| Crystal | Space group | System | Theory | Remark | Surface energy [J/m2] |
|---|---|---|---|---|---|
| Co1 Mg2 Sc2 | I4/mmm | (110) face, film thickness 8.8 Å | hybrid DFT (HSE06) | doubtful: it includes the strain energy of another functional's geometry | 1.27 |